Computed values

Q: What does PBEsol on HSE06 geometries give for $\mathrm{N_{i}}$-$\mathrm{N_{i}}$ in aluminum nitride (charge +1, spin 1/2, about C1 symmetry, nucleus: Al with 4 N at 1.87 to 1.88 Å, 2.76 Å from the atom with the most spin)?
A: The quadrupole coupling constant C$_Q$(²⁷Al) is 4.84 MHz and the spin-up minus spin-down electron count in the atom's Voronoi cell is 0.013 electrons.